Simulation summary

Calculations on Co substituting for C at the 30° Shockley partial in cubic C [Fd-3m, no. 227] (Burgers vector 1/6⟨112⟩, line along ⟨110⟩, glide plane (111), core structure: glide set, with its core atoms paired along the line, one defect per 10.1 Å of line) with r²SCAN yield a nearest-neighbor distance of Co at the dislocation core, charge state -1 of 1.74 Å, a Loewdin partial charge of the cobalt atom at the dislocation core, for overall defect charge -1 of 0.81 e, a lowest-energy site to core center distance (q = -1) of 1.6 Å and an excess Voronoi volume, in the undecorated dislocation core, of the lowest-energy site for defect charge -1 of 7.0 %.
With r²SCAN, we obtain for a single Co impurity in carbon-doped silicon oxide (SiCOH) with 25% CH2 bridging (defect charge -1, energetically preferred site of each cell, arithmetic mean over cells) (remark: this method missed its lab check; the glass is a bond-switching model) a distance between Co and the closest atom of 1.60 Å.
With r²SCAN, we obtain for interstitial Co in amorphous LaAlO3 (defect charge +3, energetically preferred site of each cell, arithmetic mean over cells) (remark: this method missed its lab check; a learned potential made the glass) a distance between Co and the closest atom of 1.81 Å.
With r²SCAN, we obtain for Ga-site Co at a full basal ⟨a⟩ screw dislocation in hexagonal GaN [P63mc, no. 186] (Burgers vector 1/3⟨11-20⟩, line along ⟨11-20⟩, core structure: shuffle set, in the middle of a six-membered ring, one defect per 12.7 Å of line) a nearest-neighbor distance of Co at the dislocation core, charge state -1 of 2.02 Å, a Loewdin partial charge of the cobalt atom at the dislocation core, for overall defect charge -1 of 1.25 e, a Hirshfeld magnetic moment of Co at the dislocation core in charge state -1 of 2.53 μB, a lowest-energy site to core center distance (q = -1) of 1.3 Å and an excess Voronoi volume, in the undecorated dislocation core, of the lowest-energy site for defect charge -1 of 2.1 %.